Computed values

Within WC, a neutral boron vacancy in B1 Na1 Pt3 in P6/mmm, No. 191 (relative to the pure elements, supercell of 30 atoms) (remark: doubtful: it includes the strain energy of another functional's geometry) is found to have a defect formation energy of 2.03 eV.
Within DFT (PBEsol), a neutral aluminum antisite on the magnesium site in olivine-type MgAl$_{2}$S$_{4}$ (relative to the pure elements, supercell of 28 atoms) is found to have a defect formation energy of 2.30 eV.
Within MACE-MPA-0 (machine-learned potential), a neutral aluminum vacancy (next to 2 Al, 4 Cu and 6 Ta) in Al1 Cu1 Ta1 in Amm2, No. 38 (relative to the pure elements, supercell of 36 atoms) is found to have a defect formation energy of 2.62 eV.
A neutral oxygen interstitial in alpha-Ga$_{4}$GeO$_{8}$ (relative to the pure elements, supercell of 26 atoms) was studied in DFT (PBEsol) (remark: doubtful: it includes the strain energy of another functional's geometry), where its defect formation energy equals 1.77 eV.
A neutral magnesium vacancy (site 1 of 3) in Mg1 Mn1 Te2 in P3m1, No. 156 (relative to the pure elements, supercell of 36 atoms) was studied in SevenNet-0 (machine-learned potential), where its defect formation energy equals 2.11 eV.
A neutral tellurium vacancy in Se1 Sn3 Te2 in P-3m1, No. 164 (relative to the pure elements, supercell of 24 atoms) was studied in SevenNet-l3i5 (machine-learned potential), where its defect formation energy equals 1.64 eV.
A neutral arsenic vacancy (next to 1 Ga and 3 In) in CuPt-type In$_{0.5}$Ga$_{0.5}$As (relative to the pure elements, supercell of 28 atoms) was studied in MS2 (remark: doubtful: it includes the strain energy of another functional's geometry), where its defect formation energy equals 2.30 eV.
Within MACE-MPA-0 (machine-learned potential), a neutral Al vacancy (site 2 of 2) in D022 ZrAl3 in I4/mmm (36-atom cell, Al-rich) is found to have a defect formation energy of 2.08 eV.
A neutral gallium antisite on the phosphorus site in cubic GaP (supercell size: 32 atoms, chemical potential limit: Ga-rich) was studied in r²SCAN+D3(BJ) (remark: doubtful: it includes the strain energy of another functional's geometry), where its defect formation energy equals 2.12 eV.
A neutral sulfur antisite on the selenium site (site 3 of 3) in Ga1 In3 S1 Se3 in P3m1, No. 156 (relative to the pure elements, supercell of 32 atoms) was studied in r²SCAN+D4 (remark: doubtful: it includes the strain energy of another functional's geometry), where its defect formation energy equals -0.22 eV.
A neutral H interstitial in TaWMo2Se8 in P-6m2 (36-atom cell, from the pure elements) was studied in PET-OMat-S (machine-learned potential) (remark: doubtful: it includes the strain energy of another functional's geometry), where its defect formation energy equals 0.59 eV.
Within DFT-LDA, a neutral gallium vacancy (site 3 of 5) in As4 Ga5 In1 P2 in Pm, No. 6 (relative to the pure elements, supercell of 24 atoms) (remark: doubtful) is found to have a defect formation energy of 3.30 eV.
Within DFT (PBEsol), a neutral barium vacancy (8-fold site) in Ba3 S5 Sn1 in I4/mcm, No. 140 (relative to the pure elements, supercell of 36 atoms) is found to have a defect formation energy of 6.01 eV.
A neutral sodium vacancy in a sheet of Na1 O4 Ti1 W1 (relative to the pure elements, supercell of 28 atoms) was studied in r2SCAN meta-GGA, where its defect formation energy equals 0.34 eV.
Within DFT (PBEsol), a neutral Si vacancy (site 3 of 5) in PbSi5C6 in Pm (24-atom cell, from the pure elements) (remark: doubtful: the cell, or its vacuum, may be too small for this result) is found to have a defect formation energy of 5.88 eV.
A neutral germanium vacancy in Ag4 Ge2 Zr3 in P31m, No. 157 (relative to the pure elements, supercell of 27 atoms) was studied in MACE-MPA-0 (machine-learned potential), where its defect formation energy equals 2.51 eV.
A neutral arsenic antisite on the indium site (site 1 of 2) in Al1 As6 Ga3 In2 in Pm, No. 6 (relative to the pure elements, supercell of 24 atoms) was studied in DFT-LDA (remark: doubtful: it includes the strain energy of another functional's geometry), where its defect formation energy equals 1.57 eV.
A neutral aluminum antisite on the indium site in Al1 In1 P1 Sb1 in R3m, No. 160 (relative to the pure elements, supercell of 28 atoms) was studied in PET-OMAD-S (machine-learned potential), where its defect formation energy equals -0.51 eV.
Within PBE+D3(BJ), a neutral molybdenum vacancy in Mo1 S3 Se1 Ta1 in P3m1, No. 156 (relative to the pure elements, supercell of 24 atoms) is found to have a defect formation energy of 5.54 eV.
A neutral selenium antisite on the cadmium site in Cd1 Pd5 Se1 in P4/mmm, No. 123 (relative to the pure elements, supercell of 28 atoms) was studied in DFT (PBE), where its defect formation energy equals 1.59 eV.
Within r2SCAN meta-GGA, a neutral zinc interstitial in Al3 In1 O8 Zn2 in Cm, No. 8 (relative to the pure elements, supercell of 28 atoms) (remark: doubtful: it includes the strain energy of another functional's geometry) is found to have a defect formation energy of 4.37 eV.
A neutral silicon vacancy (next to 4 Si) in ordered Ge$_{0.25}$Si$_{0.75}$ in C2, No. 5 (supercell size: 24 atoms, chemical potential limit: Si-rich) was studied in DFT-LDA (remark: doubtful: it includes the strain energy of another functional's geometry), where its defect formation energy equals 2.99 eV.
A neutral Si vacancy (next to 4 Si, 6 Ti and 2 V) in Ti5V3Si8 in Cmmm (32-atom cell, from the pure elements) was studied in DFT (PBEsol), where its defect formation energy equals 2.22 eV.
Within r²SCAN+D3(BJ), a neutral Sb vacancy (3-fold site) in Sb2STe2 in R3m (35-atom cell, from the pure elements) (remark: doubtful: it includes the strain energy of another functional's geometry) is found to have a defect formation energy of 1.27 eV.